According to RPBE//r²SCAN+rVV10, the etch step (*Si)Si(OH)3 + H2O(g) + H2O(g) → *SiH + H2O(g) + Si(OH)4(g) (H2O breaking the last Si-Si back bond, with a second H2O as the proton's relay; once the site has reacted with 2 H2O) on Si0.5Ge0.5(100)(2×1) with two H per dimer (one on each atom) (site: Si, initial bonds (Å): O 1.63, O 1.64, O 1.65, Si 2.36, bond broken: 2.36 Å, cell area: 1.22 nm²) (remark: r2SCAN+rVV10 missed its lab check on barriers; may include the relief of strain in an etched pit; one random arrangement of the alloy) has an energy barrier for the back reaction from the adsorbed product complex of 2.07 eV. At the r2SCAN meta-GGA level, a threefold-coordinated Ga with a dangling bond, bonded to two As and one O, near the interface of Al2O3 on the Ga-terminated GaAs(001) surface (0.8 Å into the GaAs from interface 1, the upper cation-terminated (001) face of GaAs against Al2O3, total charge 0, reaction: Ga-H + H′2 → Ga-H′ + HH′) (remark: one path at one site in one model; a doubtful saddle; no saddle lies above both ends; not checked against measurements) shows an E_TS − E_FS of 1.02 eV. According to rev-vdW-DF2//r²SCAN+rVV10, the etch step (*Si)3SiCl + Cl(g) → (*Si)2SiCl2 + *Si• (Cl• breaking the Si-Si back bond) on mono-Cl-terminated Si(111), one Cl per top-layer Si (A = 1.15 nm² per surface cell) (remark: r2SCAN+rVV10 missed its lab check on barriers; its electronic state is in doubt; semilocal DFT tends to lower or remove radicals' barriers; the etchant has already bound at the start; the saddle covers only part of the step; the saddle may be that of another motion) has an E_b,rev of -0.05 eV. According to r2SCAN meta-GGA, a regular Ga-O bond near the interface of amorphous HfO2 on amorphous InGa3Zn2O8 (2.2 Å into the amorphous InGa3Zn2O8 from interface 1, total charge 0, reaction: Ga-O + HF → Ga-F + H-O) (remark: one path at one site in one model; the bonds that change differ from those named; an end point may not be fully relaxed; more than one step, with one saddle converged; the path dips below its end; the products have a lower arrangement; not checked against measurements) has an E_TS − E_FS of 0.60 eV. At the HISS level, a Ge dangling bond back-bonded to three Si atoms near the SiO2/relaxed Si0.75Ge0.25(001) interface (0.5 Å into the Si0.75Ge0.25 from interface 2, total charge 0, reaction: Ge• + H2 → Ge-H + H) (remark: one path at one site in one model; the released atom ends up bonded, not free; the same calculation in HSE06 missed its lab check) shows an E_TS − E_FS of 1.15 eV. At the r²SCAN+rVV10 level, intact Zn–O bond near the amorphous Al2O3/amorphous InGa3Zn2O8 interface (0.5 Å into the amorphous InGa3Zn2O8 from interface 2, total charge 0, reaction: Zn-O + H2 → Zn-H + H-O) (remark: one path at one site in one model; the H2 is bound to the site; not checked against measurements) shows an E_TS − E_FS of 0.15 eV. At the r2SCAN meta-GGA level, silicon dangling bond with two Si neighbors and one O neighbor, near the interface between Si(001) and SiO2 (1.2 Å into the Si from interface 1, total charge 0, reaction: Si• + H2S → Si-SH + H) (remark: one path at one site in one model; the bonds that change differ from those named; the released atom ends up bonded, not free; not checked against measurements) shows an E_TS − E_FS of 1.04 eV. At the r2SCAN meta-GGA level, a Ge3≡Ge• dangling bond near the GeO2/Ge(001) interface (0.9 Å into the Ge from interface 1, total charge +1, reaction: Ge-H + H on an anion → bare Ge + H2) (remark: one path at one site in one model; the end is hardly a minimum; a lower spin state wasn't relaxed; not checked against measurements) shows an E_TS − E_FS of 0.06 eV and a reaction energy of 1.18 eV. At the r²SCAN+rVV10 level, the reaction C2H5* → H* + C2H4(g) (β-hydride elimination; the group's β H atom goes to a surface As atom that is bonded to its site) at the two atoms of one dimer (As-C2H5 and bare As) on otherwise clean GaAs(001)-c(4×4)β (the dimer is the middle one of its block, 1.28 nm² cell) (remark: not checked against measurements; a higher saddle may lie on the way; a lower path may exist; other bonds change too; the saddle covers only part of the step) shows a reverse barrier height with respect to the products in their adsorbed state of 0.35 eV. At the r²SCAN+rVV10 level, the reaction O-Hf(C5H5)(NMe2)2* + H2 → O-HfH(C5H5)(NMe2)* + HNMe2 (co-reactant's ligand exchange; following O-H* + HfCp(NMe2)3 → O-Hf(C5H5)(NMe2)2* + HNMe2; the grafted Hf is bonded to one O of the surface) on low-cristobalite SiO2(101) with 4.9 single silanol groups per square nanometre (lateral cell area of 1.63 nm²) (remark: this method missed its lab check on barriers; a lower path may exist; other bonds change too) shows a reverse barrier height with respect to the products in their adsorbed state of 0.93 eV and a maximum uphill energy along the full pathway through desorption, from any state to any later one of 1.10 eV. According to r2SCAN meta-GGA, a Si dangling bond (backed by one Ge, one O and one Si) near the interface of HfO2/SiO2 on Si0.75Ge0.25(001) strained to Si (0.6 Å into the Si0.75Ge0.25 from interface 1, the upper (001) face of Si0.75Ge0.25 against SiO2, total charge -1, reaction: Si-H + H in a bond of the channel → bare Si + H2) (remark: one path at one site in one model; the bonds that change differ from those named; an end point may not be fully relaxed; more than one step, with one saddle converged; the path dips below its end; the same calculation in HSE06 missed its lab check) has an E_TS − E_FS of 1.12 eV. At the HSE06-D3(BJ)//r²SCAN+rVV10 level, the etch step (*N)2SiF2 + MeOH(g) → (*N)SiF2(OCH3) + *NH (MeOH breaking the Si-N back bond; once the site has reacted with 1 HF; the site also has a dative bond to *NH2) on β-Si3N4(0001) slab capped with 6.0 NH2/nm² and 6.0 NH/nm² (1.50 nm² slab model) (remark: r2SCAN+rVV10 missed its lab check on barriers; other bonds change too) shows an E_a (reverse) of 2.38 eV. At the rev-vdW-DF2//r²SCAN+rVV10 level, the reaction SnH4(g) + H* → SnH3* + H2(g) (exchange with a surface group; the two bonds swap partners) at a surface Ge atom on Ge(110)-H surface (lateral cell area of 1.36 nm²) (remark: not checked against measurements; other bonds change too; the product isn't quite the equation's) shows a reverse barrier height with respect to the products in their adsorbed state of 1.26 eV. At the r2SCAN meta-GGA level, a gallium dangling bond back-bonded to three nitrogen atoms near the interface of Al2O3 with the (0001) surface of Al0.25Ga0.75N (0.9 Å into the Al0.25Ga0.75N from interface 1, the Ga face, (0001), of Al0.25Ga0.75N against Al2O3, total charge 0, reaction: Ga• + H2O → Ga-OH + H) (remark: one path at one site in one model; the released atom ends up bonded, not free; not checked against measurements) shows an E_TS − E_FS of 0.50 eV. According to RPBE//r²SCAN+rVV10, the etch step COF2(g) → COF (on 1 Ga and 1 N) + F (on 1 Ga) (COF2 breaking its C-F bond) on adsorbate-free GaN(10-10) (0.99 nm² slab model) (remark: not checked against measurements; a barrierless path may exist; the path starts from an adduct; the saddle covers only a later part of the step; the saddle covers only part of the step) has an E_a (reverse) of 2.00 eV. At the r2SCAN meta-GGA level, a C₃-back-bonded Si dangling bond near the polar-face interfaces of nitrided SiO2 with 4H-SiC (0.7 Å into the 4H-SiC from interface 1, the Si face, (0001), of 4H-SiC against nitrided SiO2, total charge 0, reaction: Si• + HF → Si-F + H) (remark: one path at one site in one model; the products have a lower arrangement; not checked against measurements) shows an E_TS − E_FS of 1.05 eV. At the rev-vdW-DF2//r²SCAN+rVV10 level, the etch step *RuO3 + *F → RuO3F(g) (the Ru is an adatom, and takes F from the terrace) on Ru(0001) with 4.0 F per nm² on its terrace (1.01 nm² cell) (remark: not checked against measurements; a higher saddle may lie on the way; a lower path may exist; its electronic state is in doubt; other bonds change too; the path was followed in a higher electronic state) shows an energy barrier of the back reaction from the adsorbed products of 0.21 eV. According to HSE06 hybrid DFT, a Si dangling bond (backed by three Si) near the interface of HfO2/SiO2 on Si(001) (model 2) (0.6 Å into the Si from interface 1, the upper (001) face of Si against SiO2, total charge 0, reaction: Si• + H2 → Si-H + H) (remark: one path at one site in one model; the products have a lower arrangement; this method missed its lab check) has an E_TS − E_FS of 0.05 eV and a reaction energy of 1.09 eV. At the LC-ωPBE level, an N DB with two Si back bonds near the Si3N4/Al0.25Ga0.75N interfaces on the polar faces (1.8 Å into the amorphous Si3N4 from interface 2, the N face, (000-1), of Al0.25Ga0.75N against Si3N4, total charge 0, reaction: among the atoms of N• + H2, a step that breaks N-H and N-H and forms N-Si, N-H and Si-H) (remark: one path at one site in one model; a more direct path may be much lower; the dangling bond's spin starts on another atom; more than one step, with one saddle converged; the products have a lower arrangement; not checked against measurements) shows an E_TS − E_FS of 0.20 eV. At the ωB97M-V//r²SCAN+rVV10 level, the ligand transfer F* + Hacac → acac* + HF, which hands acac to a top Zr atom (originally bonded to 5 F and 3 O) on surface-fluorinated monoclinic ZrO2(-111) (F coverage: 18.0 atoms/nm²) (A = 1.33 nm² per surface cell) (remark: r2SCAN+rVV10 missed its lab check on barriers; other bonds change too; the barrier may be largely the molecule's release from another site; the starting site has a lower form; the surface is metastable, as it has a lower form) shows an energy barrier of the back reaction from the adsorbed products of 0.62 eV and an effective activation energy E_a,eff (largest uphill climb from any state to a later one, desorption included) of 1.02 eV. At the r²SCAN+rVV10 level, the etch step *Ti + *OH + HF(g) + HF(g) → *Ti-F + HF(g) + H2O(g) (HF turning OH into H2O, with a second HF as the proton's relay) on hydroxylated anatase TiO2(001), with 4.7 terminal OH per nm² (A = 1.28 nm² per surface cell) (remark: not checked against measurements; other bonds change too) shows an energy barrier of the back reaction from the adsorbed products of 0.32 eV and an effective activation energy E_a,eff (largest uphill climb from any state to a later one, desorption included) of 0.93 eV. At the rev-vdW-DF2//r²SCAN+rVV10 level, the ligand transfer F* + SiCl4 → Cl* + SiFCl3, which hands Cl to the added Al atom (originally bonded to 5 F; already with 2 Cl in place of as many F) on α-AlF3(01-12) with one extra AlF3 formula unit (A = 1.92 nm² per surface cell) (remark: r2SCAN+rVV10 missed its lab check on barriers; a higher saddle may lie on the way; other bonds change too; the barrier may be largely the molecule's release from another site) shows an energy barrier of the back reaction from the adsorbed products of 0.77 eV. According to r2SCAN meta-GGA, an N dangling bond (backed by two Si) near the interface of Si3N4 on the polar faces of GaN (2.4 Å into the amorphous Si3N4 from interface 2, the N face, (000-1), of GaN against Si3N4, total charge 0, reaction: N-H + H′2 → N-H′ + HH′) (remark: one path at one site in one model; an end point may not be fully relaxed; more than one step, with one saddle converged; not checked against measurements) has an E_TS − E_FS of 1.14 eV. At the r²SCAN+rVV10 level, the etch step *OH + *OH → *O + H2O(g) (H2O forming from OH and a neighbouring OH; once the site has reacted with 2 HBr) on clean (001) facet of m-HfO2 (A = 1.06 nm² per surface cell) (remark: not checked against measurements; the initial surface may have a lower form; the product is barely a minimum; the surface is metastable, as it has a lower form) shows an energy barrier of the back reaction from the adsorbed products of 0.00 eV.